First-principles data

When Ba2SnS3 [P-3m1] is calculated with DFT (LDA), the conduction-band effective mass is 0.33 m_e.

We ran DFT (PBEsol) on TaRhBa2O6 [Fm-3m] (remark: doubtful) and found that its conduction-band effective mass is 0.44 m_e.

We ran r2SCAN+rVV10 on Ba2PbSrO4 [P4/mmm] and found that its conduction-band effective mass is 0.38 m_e.

When Zn2Be2MgS5 [R3m] is calculated with TASK, the conduction-band effective mass is 0.42 m_e.

We ran DFT (LDA) on Pb6SSe5 [C2/m] (remark: doubtful: the gap is so narrow that the bands may be inverted) and found that its conduction-band effective mass is 0.10 m_e.

We ran MN15-L on AlCdSbSe [R3m] and found that its conduction-band effective mass is 0.14 m_e.

When Sn2MgGeO4 [I4mm] is calculated with mBJ (remark: doubtful), the conduction-band effective mass is 0.85 m_e.

When SnMg2GeO6 [C2/m] is calculated with SCAN+rVV10, the conduction-band effective mass is 0.29 m_e.

When RhAgTl2H6 [P-3m1] is calculated with hybrid DFT (HSE06), the conduction-band effective mass is 0.46 m_e.

When AlGaInAs3 [C2221] is calculated with DFT (r2SCAN), the conduction-band effective mass is 0.07 m_e.

When BaCdO2 [R-3m] is calculated with rMGGAC, the conduction-band effective mass is 0.32 m_e.

We ran r2SCAN+rVV10 on In3Ga5N8 [P3m1] and found that its conduction-band effective mass is 0.11 m_e.

When NbBiO4 [I41/a] is calculated with AM05, the conduction-band effective mass is 0.97 m_e.

We ran DFT (LDA) on AlIn4CuTe8 [P-42m] (remark: doubtful: the gap is so narrow that the bands may be inverted) and found that its conduction-band effective mass is 0.27 m_e.

We ran DFT (r2SCAN) on WTiCdO6 [P312] and found that its conduction-band effective mass is 1.40 m_e.

When SnThRbCsS4 [P2/m] is calculated with DFT (PBEsol), the conduction-band effective mass is 0.70 m_e.

We ran AM05 on Rb2H2Se [C2/c] and found that its conduction-band effective mass is 0.75 m_e.

We ran DFT (PBEsol) on CuAl3As2S2 [P-4m2] and found that its conduction-band effective mass is 0.19 m_e.

When ZnMg4O5 [I4/mmm] is calculated with PBEsol+D3(BJ), the conduction-band effective mass is 0.34 m_e.

We ran DFT (r2SCAN) on Rb2H4SeSI2 [Pmm2] and found that its conduction-band effective mass is 0.41 m_e.

When Mg2SiGeSe6 [R3] is calculated with hybrid DFT (HSE06) (remark: doubtful), the conduction-band effective mass is 0.11 m_e.

We ran DFT (LDA) on AlAgSiTe3Se [P1] and found that its conduction-band effective mass is 0.46 m_e.

When Sr4BaTe5 [C2/m] is calculated with PBEsol+D3 (remark: doubtful), the conduction-band effective mass is 0.29 m_e.

We ran DFT (PBEsol) on K2RbI3 [P-3m1] and found that its conduction-band effective mass is 0.32 m_e.

We ran mTASK on Al5P3Sb2 [I-4m2] and found that its conduction-band effective mass is 0.53 m_e.

We ran DFT (PBEsol) on AlNa2F5 [P4/mmm] and found that its conduction-band effective mass is 0.59 m_e.

When NaK2SbO4 [I-4] is calculated with DFT (PBEsol), the conduction-band effective mass is 0.48 m_e.

We ran vdW-DF-C09 on Lu4N2Te2Se [C2/m] and found that its conduction-band effective mass is 0.45 m_e.

We ran DFT (PBEsol) on NaBrF2 [P63/mmc] and found that its conduction-band effective mass is 0.81 m_e.

When ZnCd4MgO6 [Pm] is calculated with DFT (r2SCAN), the conduction-band effective mass is 0.23 m_e.

We ran DFT (r2SCAN) on Al2GaAs2P [Cm] (remark: doubtful) and found that its conduction-band effective mass is 0.33 m_e.

We ran DFT (r2SCAN) on BeMg3P2N6 [P1] (remark: doubtful) and found that its conduction-band effective mass is 0.56 m_e.